Calculated properties

Calculations on Ge substituting for C (site 2 of 3) in GaSi3C3N (Pm) (1 in 12) with MS0 yield a theoretical largest energy gap near the Fermi level of 2.615 eV and a theoretical E_gap (HOMO-LUMO) of 2.615 eV.

Calculations on the (100) surface of AgSbS2 (P4mm) (5.5 Å film) with r2SCAN yield an E_vac − E_CBM of 4.05 eV.

With PBEsol, we obtain for the (100) face of orthorhombic CaZn2GaAl (Imm2) (10.2 Å film) a work function φ of 3.98 eV.

Calculations on monoclinic La2Ir2Au (P2/m) with r2SCAN yield an electronic density of states near the Fermi level (within about 0.4 eV) of 0.580 states/eV per atom, a G_Hill of 20.43 GPa, a VRH-averaged elastic modulus E of 57.24 GPa, a polycrystalline Poisson's ratio ν (Hill average) of 0.401, a polycrystalline longitudinal sound velocity of 3.199 km s⁻¹ and a polycrystalline shear wave velocity of 1.299 km s⁻¹.

With HSE06, we obtain for vanadium on the titanium site in trigonal Hf2TiSiC4 (P3m1) (1 in 4) (remark: doubtful) a net μ_spin per cell of 1 μB.

Calculations on rhombohedral MnPdTe2 (R3m) with HSE06 yield a net spin moment of 0.97 μB per atom.

Calculations on a neutral Ge-on-As antisite (8-fold site) in Hf2GeAs3 (P-4m2) (24-atom cell) with PBEsol yield an electronic density of states near the Fermi level (within about 0.4 eV) of 0.298 states/eV per atom.

With r2SCAN, we obtain for Cd substituting for Al (4-fold site) in SrAl (Cmcm) (1 in 16) an electronic density of states near the Fermi level (within about 0.4 eV) of 0.672 states/eV per atom.

Calculations on the (001) surface of Zr2PtGe2 (C2/m) (17.4 Å film) with SOGGA yield an electronic density of states near the Fermi level (within about 0.2 eV) of 0.670 states/eV per atom.

With LDA, we obtain for an isolated sheet of monoclinic Bi4Sb2Se4Te5 (Cm) (2 layers) (remark: doubtful) an IP of 5.15 eV.

Calculations on the (11-20) surface of InAl3As2Sb2 (P3m1) (4.2 Å film) with HSE03 yield a theoretical Eg (direct) of 2.183 eV.

Calculations on neutral Li_i in rhombohedral Ge5Si (R32) (48-atom cell, Ge-rich) with PBEsol yield a defect formation energy of -0.02 eV.

With MACE-MPA-0 (machine-learned potential), we obtain for neutral v_P (next to 2 Al and 2 In) in orthorhombic ordered In0.5Al0.5P (Aem2) (32-atom cell, from the pure elements) a defect formation energy of 2.57 eV.

With SevenNet-0 (machine-learned potential), we obtain for the (110) surface of Pd4In3Al (P4/mmm) (8.9 Å film) a surface energy γ of 0.68 J/m^2.

Calculations on the (111) face of cubic CrIr3 (Pm-3m) (8.7 Å film) with mBEEF (remark: doubtful: it includes the strain energy of another functional's geometry) yield a surface energy γ of 2.72 J/m^2.

With HSE06, we obtain for Se substituting for S in Co2AgS4 (I41/amd) (1 in 16) an energy of substitution of 0.13 eV.

With vdW-DF-cx, we obtain for K3RbCd2Cl4Br4 (Amm2) (remark: doubtful: it includes the strain energy of another functional's geometry) a formation energy referenced to the I4/mmm phases of Rb2CdCl2Br2 and K2CdCl2Br2 of 0.642 meV per atom.

With rev-vdW-DF2+SOC, we obtain for monoclinic MnAlTe4 (P2/m) a net spin moment of 0.46 μB per atom.

With MACE-MPA-0 (machine-learned potential), we obtain for orthorhombic Fe3NiGa12 (Amm2) a bulk modulus of 92 GPa.

With PBEsol, we obtain for Sb substituting for Sn in La3Pd2NiSn3 (P31m) (1 in 9) an electronic density of states near the Fermi level (within about 0.4 eV) of 0.481 states/eV per atom.

Calculations on rhombohedral Mn3Ga4 (R-3m) with PET-OMat-S (machine-learned potential) (remark: without LO-TO splitting) yield a highest Γ-point phonon frequency of 244 1/cm.

With HSE12, we obtain for a neutral V-on-Mn antisite in Mn2V2O7 (P-1) (66-atom cell) a theoretical E_gap (HOMO-LUMO) of 1.658 eV, a net μ_spin per cell of 58 μB and a largest local spin magnetic moment μ_spin of 4.575 μB.

Calculations on the (100) face of orthorhombic Cs2TlSb (Imm2) (9.2 Å film) with HSE06 yield a theoretical Eg (direct) of 1.142 eV.

With r2SCAN+D3(BJ), we obtain for Sb_S (site 2 of 3) in trigonal ordered GaTe0.625S0.375 (P3m1) (1 in 9) a theoretical largest energy gap near the Fermi level of 0.539 eV and a theoretical E_gap (HOMO-LUMO) of 0.000 eV.